DFT results

When a Ga atom (bonded to 4 O; 2.52 Å from the defect) at interstitial H (charge +1; as a hydroxyl; nearest metals Ga at 2.5 Å, Ga at 2.5 Å, Zn at 2.9 Å, In at 3.0 Å and In at 4.0 Å) in amorphous In-Ga-Zn oxide (In:Ga:Zn = 1:2:1) is calculated with r²SCAN (remark: such values missed their lab check; a learned potential made the glass; includes a lasting rearrangement of the glass), the ⁷¹Ga C_Q is 21.0 MHz and the EFG asymmetry parameter η is 0.47.
When the Ga-W pair (Ga<sub>Zn</sub>–W<sub>In</sub>) in monoclinic IGZO (InGaZnO<sub>4</sub>) in P2/m (ordered-cation cell, In site, coordination number 6 (O), d<sub>avg</sub> = 2.19 Å, M = 1 μB (q = +3), M = 2 μB (q = +2)) is calculated with HSE (remark: the pair isn't bound at some charges), the (2+/3+) defect level above the top of the valence band is 2.35 eV and the (2+/3+) defect level below the bottom of the conduction band is 0.67 eV.
When the loss of one H atom from adsorbed NH<sub>3</sub> to the Ir(111) surface, leaving NH<sub>2</sub>* and H*, at a PF<sub>3</sub> precoverage of 2.9 per nm² (A = 1.03 nm²) is calculated with r²SCAN+rVV10//rev-vdW-DF2 (remark: not checked against measurements), the reaction energy with each species adsorbed separately is 0.35 eV.
When an adsorbed layer of atomic fluorine on the Ni/Si-terminated NiSi(010) surface (b < a < c, 10.4×10¹⁴ F atoms/cm²) is calculated with rev-vdW-DF2 (remark: this method missed its lab check on pure metals; metastable, as a structure with a displaced host atom lies lower), the integral adsorption energy per F atom relative to gaseous HF − ½ H<sub>2</sub>, negative if exothermic is -1.21 eV.
When a surface N atom (bonded to 3 Si, and to Al of the adsorbate; level with the adsorbate-free surface's top heavy atom) beside reacted AlCl3 (split into AlCl (on N) and 2 × Cl (on Si)) on bare (10-10) β-Si<sub>3</sub>N<sub>4</sub> (coverage 0.76 × 10¹⁴ cm⁻²) is calculated with r²SCAN ΔSCF on r²SCAN+rVV10 geometries (remark: its lab check passed, but had no case like this; other products may be lower), the N 1s core ionization energy (relative to the vacuum level of the surface with no adsorbate, calibrated using one experimental peak) is 404.32 eV, the ΔE<sub>B</sub>(N 1s) relative to the substrate line is 0.81 eV, the N 1s CLS in the initial-state approximation, relative to the substrate peak is 0.86 eV and the N 1s final-state shift vs. the substrate line is -0.05 eV.
We ran HSE06 on r²SCAN geometries on a Ga atom (bonded to 5 O at 1.82 to 2.25 Å) in amorphous Ga-Zn-O with Ga:Zn = 5:1 (no defects, quench #8) (remark: such values missed their lab check; a learned potential made the glass) and found that its ⁷¹Ga C_Q is -26.2 MHz.
We ran rev-vdW-DF2 on HF* → F* + H* on Al-terminated Al<sub>3</sub>Ta(110) with 17.2 F/nm² preadsorbed (A = 1.4 nm²) (remark: this method missed its lab check on clean surfaces' barriers; the layer has a lower arrangement that the search missed; the surface itself rearranges; counts from the reactant's rearranged layer; the top may be too high, as its layer is in a higher form than the reactant's; may include a further rebuilding of the surface; the layer is metastable) and found that its saddle-point energy with respect to the gaseous reactant is 0.67 eV.
When Co at the coincidence interface of Rh(111) with TiN(001) (one solute atom per 1.00 nm², matched at 16:11 surface cells, rotated by 4.3°, TiN strained by 2.4% and -0.8%) is calculated with r²SCAN (remark: not checked against measurements; an idealized interface, with no sites tried inside the TiN), the E<sub>seg</sub> at the most favorable segregation site, relative to a substitutional site in bulk Rh (negative if bound) is -0.13 eV.
We ran r²SCAN on an O atom (bonded to 4 Zn; 3.51 Å from the defect) at an O vacancy holding two H (charge +2; as one H on metal and a hydroxyl; the missing O was bonded to 2 Ga and 1 Zn; nearest metals Ga at 1.9 Å, Ga at 1.9 Å, Ga at 2.9 Å, Zn at 3.0 Å and Zn at 3.3 Å) in amorphous Ga-Zn oxide (Ga:Zn = 1:2) (remark: not checked against measurements; a learned potential made the glass; without the cell's charged background, about 0.2 eV higher per unit of positive charge; with the core hole its sign may differ) and found that its initial-state O 1s core-level shift (CLS) from the mean O binding energy in the defect-free film is 0.53 eV and its O 1s binding energy shift in the initial-state approximation, relative to the same atom without the defect is 0.51 eV.
When interstitial Co in amorphous La<sub>2</sub>Hf<sub>2</sub>O<sub>7</sub> (net charge +3, Fermi energy at midgap, cell average over ground-state sites) is calculated with PBEsol on r²SCAN geometries (remark: not checked against measurements; a learned potential made the glass; the glass settled further in some cells), the E<sub>sol</sub> vs. bulk Co is 2.38 eV and the insertion energy relative to an isolated Co atom is -3.44 eV.
We ran DD-r²SCAN + one-dimensional multiphonon theory with HSE06 coupling on the P-C pair (P<sub>C</sub>–C<sub>i</sub>) in 4H-silicon carbide (k-type C site, M = 1 μB (q = +2), M = 0 μB (q = +1), metastable structure at q = +1) (remark: the pair isn't bound at some charges; such values missed their lab check badly, and real capture can be far faster) and found that its direct non-radiative multiphonon capture cross-section for holes at room temperature, defect initially in charge state +1 is 6.2e-20 cm².
We ran r²SCAN+rVV10 on the reaction Ge-Se + H2O → Ge-OH + H-Se of one molecule with one Ge-Se bond in GeSe<sub>2</sub> in non-crystalline form (transition state for one 2.34 Å Ge–Se bond chosen for a low TS energy, attacked Ge bonded to 4 Se, leaving Se bonded to 2 Ge with a bond angle of 103°) (remark: a learned potential made the glass; the highest of 2 saddles) and found that its net Bader charge of the germanium atom under attack is 1.27 e, its net Bader charge on the departing Se is -0.66 e, its net atomic charge of the molecule's O from Bader analysis is -1.27 e and its QTAIM charge of the transferred H atom is 0.62 e.
We ran PBEsol ΔSCF on r²SCAN geometries on F on O's site next to a vacancy of Ti in rutile TiO2 in P42/mnm (charge -3, atom: F with 2 Ti at 1.95 to 2.02 Å, part of the defect) (remark: such values missed their lab check, which had only other elements) and found that its F 1s core-level binding energy shift relative to substitutional F on the O site in charge state +1 is -0.62 eV.
When the aqueous cleavage of the Ge-Ge bond of Ge(GeH3)(OH)2-GeH3 (a cluster model of germanium) by OH⁻ (2 further explicit waters, etchant at 1 mol/L, associative path) is calculated with ωB97M-V/SMD//B3LYP-D4 (remark: this method missed its lab check), the free energy of the pre-reaction complex with respect to the isolated reactants at 25 °C is -1.8 kJ mol⁻¹, the ΔG‡(TS1) vs. separated reactants (Ge–O formation, 25 °C) is 26.5 kJ mol⁻¹, the ΔG for forming the first intermediate, an adduct, from the separate reactants at 25 °C is 17.9 kJ mol⁻¹, the ΔG<sub>TS2</sub> (Ge-Ge breaking, T = 25 °C, relative to the free reactants) is 38.9 kJ mol⁻¹, the ΔG(separated reactants → Int2) at 25 °C, with the bond cleaved and a new substituent on the central atom is 37.6 kJ mol⁻¹ and the Gibbs free energy change at 25 °C from the isolated reactants to the third transition state (transfer of hydrogen) is 60.2 kJ mol⁻¹.
When the transition state of the gas-phase ligand exchange Rh(CH2CHCH2)(CO)2 + In(CH3)3 → Rh(CH3)(CO)2 + In(CH2CHCH2)(CH3)2 (singlet path) is calculated with ωB97X-D3(BJ), the Rh-C distance (breaking bond) is 2.19 Å, the Mayer bond order of the breaking Rh–C bond is 1.31, the In-C distance (breaking bond) is 2.41 Å, the Mayer bond order of the breaking In–C bond is 0.36, the length of the developing rhodium–carbon bond is 2.28 Å and the Mayer bond order of the developing rhodium–carbon bond is 0.67.
When an ordered monolayer of the alcohol C10H5F17O (R-OH → RO* + H*, R = 1H,1H,2H,2H-perfluorodecyl, H* on a surface anion) on pristine m-HfO<sub>2</sub>(001) is calculated with r²SCAN+rVV10 on rev-vdW-DF2 geometries (remark: not checked against measurements; the surface may rebuild to a lower form; a small difference, which magnifies errors; at one density or more, the reference surface relaxed to a lower form), the reaction energy per additional molecule as coverage goes from 1.90 to 2.53 nm⁻² (negative if favourable) is -3.3 eV.